We ran r²SCAN+rVV10 on a surface Co atom (bonded to 7 Si, and to Si of the adsorbate; 0.4 Å below the adsorbate-free surface's top heavy atom) beside intact adsorbed SiH2(NMe2)2 on clean CoSi2(111) surface with Si–Co–Si trilayer termination (surface coverage 0.91 nm⁻²) (remark: partly dissociated, with a bond stretched by over 18%) and found that its shortest Co-Si bond distance is 2.28 Å, its length of the longest cobalt–silicon bond is 2.43 Å and its bond length between surface Co and adsorbate Si is 2.36 Å.